First-principles data

- ScCoFeGe2 (scandium cobalt iron germanide) (space group No. 119), (001) biaxial strain, ε∥ = -2.25%, ε⊥ = 0: r²SCAN wavenumber of the lowest-lying optical phonon at the Brillouin zone centre (negative if imaginary) 153.0 cm-1
- ZrIrCu intermetallic (space group No. 63), under 20 GPa pressure: r²SCAN wavenumber of the lowest-lying optical phonon at the Brillouin zone centre (negative if imaginary) 98.76 cm-1
- Sc2TiSnN (scandium titanium tin nitride) (space group No. 123): LDA electronic DOS in a window of about ±0.2 eV centered on the Fermi energy 0.872 states/eV per atom
- Al3 As2 B2 P3 (space group No. 160): GGA-PBEsol C13 51.07 GPa, C33 231.6 GPa, C44 45.52 GPa, Voigt-Reuss-Hill Poisson ratio ν_VRH 0.257, empirical-model Hv 8.411 GPa, longitudinal sound velocity vl (polycrystalline) 7.235 km s⁻¹
- SnGe2C2 (space group Imm2): LDA electronic DOS in a window of about ±0.2 eV centered on the Fermi energy 0.218 states/eV per atom
- TiNbSi (titanium niobium silicide) (space group No. 107): r2SCAN+SOC electronic DOS in a window of about ±0.2 eV centered on the Fermi energy 0.822 states/eV per atom, average vF 2.835 10⁵ m/s
- BaSr3Ca4Sn4 (space group Pm): GGA-PBEsol volume per atom 34 Å^3/atom
- Sr2CaAu intermetallic (space group No. 38): GGA-PBEsol wavenumber of the lowest-lying optical phonon at the Brillouin zone centre (negative if imaginary) 62.23 cm-1
- NbVB8 (niobium vanadium boride) (space group No. 12), under 3 GPa pressure: r²SCAN electronic DOS in a window of about ±0.2 eV centered on the Fermi energy 0.310 states/eV per atom
- wurtzite beryllium sulfide, (0001) in-plane biaxial strain of -1%: GGA-PBEsol volume per atom 14 Å^3/atom
- L12 VRh3: SCAN ΔHf -0.5 eV/atom
- SrAg5 intermetallic (space group No. 216), under 1.5 GPa pressure: HSE (remark: without LO-TO splitting) highest optical phonon frequency at Γ 212 cm-1